Calculations on an O atom (in C2H5O; bonded to C, and to 3 Ta of the surface) of reacted EtOH (split into C2H5O (on Ta) and H (on Ta)) on clean (110) surface of tantalum (adsorption density 0.81 nm⁻²) with PBEsol ΔSCF on r2SCAN+rVV10 geometries (remark: not checked against measurements; other products may be lower) yield a core-level O 1s binding-energy shift (relative to O bonded to H and C in gaseous EtOH, after adding the adsorbate-free surface's work function) of -1.47 eV. Calculations on a 3-atom Al cluster on bare cubic TaN(100), distorted (lowest form found, unreacted with the surface) with RPBE (remark: the same calculation in r2SCAN+rVV10 missed its lab check; a soft, vacancy-free slab, unlike the real crystal) yield an island binding energy per atom with respect to well-separated adatoms (> 0 if bound) of 0.17 eV, a dissociation energy for loss of one atom as an isolated adatom of 0.28 eV, an energy per atom relative to the bulk metal of 0.36 eV and an energy released per atom on forming the adsorbed cluster from free gas-phase atoms (positive if exothermic) of 2.80 eV. With hybrid DFT (HSE06), we obtain for fluorine incorporated on the oxygen sublattice complexed with a nitrogen vacancy (F_{O}–V_{N}) in sinoite (Si2N2O) (charge -1, spin 1/2, about C1 symmetry, nucleus: O with 2 Si at 1.63 to 1.64 Å, 4.39 Å from the atom with the most spin) an isotropic ¹⁷O hyperfine constant A_iso of -20.4 MHz, an anisotropic ¹⁷O hyperfine coupling constant b (A∥ = a + 2b) of -1.16 MHz, an eQV_zz/h at the ¹⁷O nucleus of -5.67 MHz, an EFG asymmetry parameter η of 0.01, a site spin magnetisation (Voronoi-cell integration) of 0.009 electrons and a net s-electron spin within the atom's projector augmented-wave sphere of 0.002 electrons. With TASK on r2SCAN+rVV10 geometries, we obtain for a polar Pca2_1 Hf0.5Zr0.5O2(111) slab between the (0001) faces of two ruthenium electrodes shorted together (film thickness 6 cation planes, ordered cation arrangement, misfit strain taken up by hcp Ru, sharp interfaces, no domain walls, P measured from cubic fluorite, F-rich upper interface (+1/2 per outermost cation), P toward the upper interface) (remark: not checked against measurements) a through-thickness electric field in the film (positive along P, negative against it) of 1.9 MV/cm.